Computed values

compound	symmetry	system	functional	surface formation energy [J m⁻²]
monoclinic Li3BiO4	P2/c	(100) surface	r2SCAN	0.68
Cd3Se2S	Cc	(13-3) surface	r2SCAN+rVV10	0.51
monoclinic ordered ZnSiAs0.5P1.5	C2	(210) surface	r2SCAN	0.96
monoclinic MnSc2Se2S2	Cm	(40-1) surface	r2SCAN	0.54